{"formula": "BiLaTe", "sg": "No. 129", "case": "substitutional P impurity at the Te site (P_Te), 1 of 8 replaced", "xc": "MS2", "remark": "doubtful: it includes the strain energy of another functional's geometry", "substitution energy E_sub [eV]": 1.69}